hexagonal Mo2GeB [P6_3/mmc]
functional: DFT-r2SCAN
CIE L*: 75
a*: 7
color parameter b*: 7
chroma (C*ab): 9

monoclinic K3Sr2BiO6 [C2/m]
functional: r2SCAN shifted to the HSE06 gap
static index of refraction (electronic only): 1.85
ion-clamped dielectric constant: 3.41
RI at 589 nm: 1.91
birefringence Δn at long wavelengths: 0.049
birefringence value (Δn) at λ = 589 nm: 0.060
Abbe number: 16

LiBaUTe3 [Cmcm]
functional: r2SCAN+rVV10
abs(m_spin) on U (SOC): 2.62 Bohr magnetons
total spin moment (SOC included): 2.89 μB per formula unit

CaSn4Te5 [Immm]
functional: DFT-r2SCAN
bandgap (r2SCAN, SOC not included): 0.47 eV